First-principles data

crystal & space group & method & bulk modulus [GPa] \\
\hline
CaYCuAg & F4̄3m & MACE-MPA-0 (machine-learned potential) & 50 \\
Mg3AlGaO6 & R3m & DFT-PBEsol & 155 \\
Zr₂NbCo₂ & Immm & MACE-MPA-0 (machine-learned potential) & 156 \\
Y₃SbSe₂ & Immm & DFT-PBEsol & 78 \\
Lu₂ZnTiO₆ & R3̄ & DFT-HSE06 & 135 \\
PtPdCo₄ & F4̄3m & DFT-PBEsol & 230 \\
Ba₂Ag₅YSe₅S & Cm & SevenNet-0 (machine-learned potential) & 43 \\
Sr3CaSn2O8 & Pm & MACE-MPA-0 (machine-learned potential) & 104 \\
Ti6InBi & Pm-3 & DFT-r2SCAN & 115 \\
ScNbO₄ & C2/c & PET-OMat-S (machine-learned potential) & 149 \\
Y₂SnS & R3̄m & DFT-PBEsol & 79 \\
VZr₂CN₂ & Imm2 & PET-OMAD-S (machine-learned potential) & 238 \\
TaAs2 & C2/m & DFT-PBEsol & 147 \\
WMoPt₂ & P4/mmm & SOGGA & 323 \\
HfPtPd₂ & P4/mmm & DFT-r2SCAN & 217 \\
RhNi₂Al₃ & P3̄m1 & DFT-PBEsol & 184 \\